Calculations on S at the P position (SP) in CdSnPSb (R3m) (1/7 substitution) with PBE+D3(BJ) yield a theoretical E$_{LUMO}$ − E$_{HOMO}$ of 0.000 eV.

With DFT-PBEsol, we obtain for Zn$_{6}$AsP$_{2}$Br$_{3}$ (P2) a directionally averaged hole effective mass (harmonic mean) of 0.285 m₀.

With PBE+D3, we obtain for 4H-Cu(0001) surface (6.3 Å thick layer) (remark: doubtful) a DOS near E$_{F}$ (about ±0.2 eV) of 0.362 states/eV per atom.

Calculations on Zn$_{2}$Cd$_{3}$SSe$_{2}$Te$_{2}$ (Cm) with PET-OMat-S (machine-learned potential) yield an E$_{f}$ of -0.56 eV per atom.

With DFT-PBEsol, we obtain for RuNiCu$_{3}$(110) surface (I4mm) (3.6 Å thick layer) (remark: doubtful) a DOS near E$_{F}$ (about ±0.2 eV) of 1.223 states/eV per atom and a maximum atom-resolved spin moment of 0.514 μB.

Calculations on neutral interstitial Te (Te$_\text{i}$) in ZnMgSeTe (P3m1) (supercell size: 36 atoms, reference: pure elements) with rSCAN (remark: doubtful: it includes the strain energy of another functional's geometry) yield a ΔE$_{f}$ of 1.08 eV.

Calculations on an ultrathin sheet of ordered In$_{0.5}$Ga$_{0.5}$Se (R3m) (2-layer stack) with r2SCAN+D4 (remark: doubtful) yield an electron affinity χ of 4.19 eV.

Calculations on As at the S position (AsS) in a sheet of TaSSe (1/12 substitution) with DFT-PBEsol yield a lattice parameter a of 3.392 Å, a cell length b of 5.859 Å, a thickness between the outermost atoms of 3.437 Å, an avg. dopant–NN distance (3 neighbors) of 2.581 Å and an areal strain based on area per atom of 0.165 %.